Calculated properties

In the lab, unstrained PtS (tetragonal, B17, P42/mmc) shows an optical gap of 0.8 eV (polycrystal). We ran DFT-r2SCAN on tetragonal PtS (ε_biax = -1.5% in the (001) plane) and found that its calculated smallest direct gap is 0.650 eV.
When CdMgSe₆Zn₄ [No. 156] (uniaxial strain ∥ [1-100]: -1.5%) is calculated with GLLB-SC, the hole effective mass (harmonic mean over directions) is 0.454 m₀.
When LuSe₄Ta [No. 13] (pressurized to 1 GPa) is calculated with DFT-HSE06, the calculated electronic band gap is 1.1 eV.
When KMg₄Sb₃ [No. 166] is calculated with DFT-r2SCAN, the effective mass of electrons is 0.30 m₀.
When SSeSi [No. 6] is calculated with DSH, the calculated electronic band gap is 4.3 eV.
When chrysene (C₁₈H₁₂) (pressurized to 2 GPa) is calculated with DFT (LDA), the hole effective mass (harmonic mean over directions) is 1.647 m₀.
When Cd₅FeY [No. 123] is calculated with MGGAC (remark: not the ground state), the net magnetization is 0.0 μ_B/atom.
When Gd₂NiO₅Sr [No. 71] (lattice fixed to that of BaGd₂NiO₅) is calculated with BEEF-vdW, the largest on-site spin moment is 6.760 Bohr magnetons.